crystal & theory & remark & relative total energy (P3m1 phase taken as zero) [meV per atom] \\
\hline
zinc blende magnesium monosulfide & HSE06 hybrid DFT & doubtful: it includes the strain energy of another functional's geometry & 2.53 \\